Calculated properties

Formula, System, Functional, Remark, Result
"dried amorphous SiO2, with strained, exposed Si and 1.4 free OH per nm²", "C atom (in C9H24N3Zr; bonded to 3 H and N; C-N 1.44 Å; one of 2 alike) of reacted Zr(NEtMe)4 (split into C9H24N3Zr (on O and Si) and C3H8N (on Si)), coverage 0.69 per nm²", HSE06 ΔSCF on r2SCAN+rVV10 geometries, "its lab check passed, but had no case like this; one small patch, and a learned potential made the glass; the surface is metastable, as it has a lower form; other products may be lower", "C 1s BE (vs. E_vac of the adsorbate-free surface, one-point calibration to experiment) 290.91 eV"
Ru(0001)-(2×2) with 0.25 ML of O in hcp sites, "C atom (bonded to 3 H and Si; one of 3 alike) of intact adsorbed SiHMe3, at a coverage of 0.99/nm²", PBEsol ΔSCF on r2SCAN+rVV10 geometries, "its lab check passed, but had no case like this; at best metastable, as a reacted form is lower", "C 1s core-level binding energy (CLBE, Fermi-level reference, aligned to one measured peak) 284.09 eV"
hydroxylated α-Al2O3(0001) (15.3 bridging OH/nm²), "C atom (in a molecule with no bond to the surface; bonded to H, O and 2 C) of intact adsorbed iPrOH, at a coverage of 0.73/nm²", HSE06 ΔSCF on r2SCAN+rVV10 geometries, -, "C 1s BE (vs. E_vac of the adsorbate-free surface, one-point calibration to experiment) 291.22 eV"
clean monoclinic HfO2(001) slab, "C atom (bonded to 2 C and N) of intact adsorbed aniline, at a coverage of 0.95/nm²", HSE06 ΔSCF on r2SCAN+rVV10 geometries, "its lab check passed, but had no case like this; the surface is metastable, as it has a lower form", "C 1s BE (vs. E_vac of the adsorbate-free surface, one-point calibration to experiment) 291.58 eV"